First-principles data

1. YbPdPtPb (P4/mmm, #123), superlattice with a 1 + 1 repeat: MACE-MPA-0 (machine-learned potential) mean atomic volume 20.4 Å³/atom
2. Hf4Mo (C2/m): GGA-PBEsol electronic DOS in a window of about ±0.4 eV centered on the Fermi energy 1.013 states/eV per atom
3. WPtRhCo (Pma2), 2 + 2 superlattice: r2SCAN meta-GGA net magnetization 0.35 Bohr magnetons per atom
4. Ti<sub>6</sub>AlSn (P-6m2, #187), superlattice with a 1 + 1 repeat: GGA-PBEsol transverse elastic wave velocity in the polycrystal 2.616 km/s, Debye temperature Θ<sub>D</sub> from the average sound velocity 342.7 K